Computed values

According to r²SCAN, hafnium replacing titanium in TiV7 (R-3m) (1 in 4) (remark: doubtful: it includes the strain energy of another functional's geometry) has an energy of substitution of 0.50 eV.